Simulation summary

Task: estimate the HSE result for a Hf atom (bonded to 7 O at 1.99 to 2.45 Å; 0.6 Å into the amorphous HfO2 from the interface) in a stack of model 2 of the amorphous HfO2/amorphous SiO2 heterostructure (remark: one small model of the interface).
Answer: IAO atomic charge of hafnium in the electronic ground state 1.60 e